{"formula": "free-standing HfO2 slab (parent phase: polar orthorhombic Pca21, orientation: (001), cation layers: 6)", "case": "polar axis c, 1×2 cell, with 3 × (OH⁻ added on the positive face and H⁺ added on the negative face) per 52 Å² cell", "xc": "HSE06 on r²SCAN+rVV10 geometries", "remark": "not checked against measurements; includes the effect of the field from its faces' net charge; rough, as the bare film leaves this phase", "adsorption energy ΔE_ads of H2O on the bare slab, normalized per pair of surface charges added (negative if stabilizing) [eV]": -1.247}
{"formula": "free-standing ZrO2 slab (parent phase: polar orthorhombic Pca21, orientation: (011), cation layers: 8)", "case": "polar axis c, with 2 × (O replaced by 2 F) on each face per 38 Å² cell", "xc": "r²SCAN+rVV10", "remark": "not checked against measurements; includes the effect of the field from its faces' net charge; it may have no barrier to the lower form; rough, as the bare film leaves this phase; only metastable", "substitution energy per O replaced with 2 F, relative to the clean slab, with HF as reactant and H2O as by-product (negative if exothermic) [eV]": -2.052}
{"formula": "isolated slab with 2 metal-atom layers built from bulk P42/nmc Hf0.5Zr0.5O2 in the (001) orientation", "case": "indexed on a 3.6 × 3.6 × 5.2 Å cell, Hf and Zr in alternate planes, with 2 H2O taken up on each face per 26 Å² cell", "xc": "LDA on r²SCAN+rVV10 geometries", "remark": "the same calculation in r2SCAN+rVV10 missed its lab check; the film left that phase as it relaxed, and what it became depends on the search; the bare film was held to its symmetry", "E_ads per H2O on the clean slab (negative if exothermic) [eV]": -1.782}